First-principles data

formula  symmetry  experimental value  theory  result
Ba8 C8 F16 O24 Tc1 Zn7  P-6, no. 174  -  PBE0  density 4.93 g/cm³; energy above competing phases 41 meV/atom
B1 K1 S2  R-3c, no. 167  -  r2SCAN+rVV10  density 1.97 g/cm³; energy above competing phases -44 meV/atom; cohesive energy 4.36 eV/atom
Al16 Hf15 Ti16 Y1  P-3m1, no. 164  -  DFT (r2SCAN)  density 7.49 g/cm³; energy above competing phases 37 meV/atom; cohesive energy 5.16 eV/atom; states at Fermi level 0.83 per eV per atom
Ca2 Ge3 Pd4  Cmce, no. 64  -  DFT (r2SCAN)  density 7.43 g/cm³; energy above competing phases 52 meV/atom; cohesive energy 4.29 eV/atom; states at Fermi level 0.42 per eV per atom
baddeleyite-type TaON  -  -  DFT (r2SCAN)  density 10.95 g/cm³; energy above competing phases -53 meV/atom; cohesive energy 7.37 eV/atom
Ge1 Sc1  Pnma, no. 62  -  DFT (r2SCAN)  density 5.13 g/cm³; energy above competing phases 13 meV/atom; cohesive energy 4.84 eV/atom; states at Fermi level 0.42 per eV per atom
Cu3 Na1 Se2  C2/m, no. 12  -  r2SCAN+rVV10  density 5.78 g/cm³; energy above competing phases 33 meV/atom; cohesive energy 3.59 eV/atom
Sc11Ga20VO48  F222  -  DFT (r2SCAN)  density 5.29 g/cm³; energy above competing phases 59 meV/atom; cohesive energy 5.68 eV/atom
Nb2 O10 Ti1 U1  Fddd, no. 70  -  r2SCAN+rVV10  density 5.60 g/cm³; energy above competing phases 5 meV/atom; cohesive energy 6.90 eV/atom
Cr1 Cu8 In7 S8 Se8  C2, no. 5  -  r2SCANh  density 5.21 g/cm³; energy above competing phases 42 meV/atom
Bi4 Sb2 Te3  P-3m1, no. 164  -  rev-vdW-DF2  density 8.03 g/cm³; energy above competing phases 41 meV/atom
Sb1 Se6 Te2  C2/m, no. 12  -  r2SCAN+D4  density 5.70 g/cm³; energy above competing phases 40 meV/atom; states at Fermi level 0.29 per eV per atom
Cd2 N4 Si1 Sn1  Pmn21, no. 31  -  DFT (r2SCAN)  density 6.53 g/cm³; energy above competing phases 118 meV/atom; cohesive energy 3.91 eV/atom
Ga1 Te1  I4/mcm, no. 140  Ga1 Te1 (monoclinic, C2/m): density = 5.44 g/cm³  r2SCAN+rVV10  density 5.92 g/cm³; energy above competing phases 185 meV/atom; cohesive energy 3.00 eV/atom
Cd4 S1 Te3  Pmm2, no. 25  -  r2SCAN+rVV10  density 5.62 g/cm³; energy above competing phases 21 meV/atom; cohesive energy 2.55 eV/atom
Ho3GaTe2  Immm  -  r2SCAN+rVV10  density 8.32 g/cm³; energy above competing phases 20 meV/atom; states at Fermi level 0.25 per eV per atom